| formula | symmetry | theory | result |
|---|---|---|---|
| monoclinic SnGa2I8 | C2/m | r2SCAN+rVV10 | field gradient Vzz (Ga) -2.85 ×10²¹ V/m²; field gradient's asymmetry (Ga) 0.03; quadrupole coupling size (Ga) 11.8 MHz; highest NQR line (Ga) 5.90 MHz; field gradient Vzz (Sn) -1.74 ×10²¹ V/m²; field gradient's asymmetry (Sn) 0.59 |
| tetragonal AlGaTi | I4_1/amd | DFT-r2SCAN | field gradient Vzz (Ti) 1.58 ×10²¹ V/m²; field gradient's asymmetry (Ti) 0.97; quadrupole coupling size (Ti) 9.42 MHz; highest NQR line (Ti) 1.81 MHz; field gradient Vzz (Ga) -5.67 ×10²¹ V/m²; field gradient's asymmetry (Ga) 0.98 |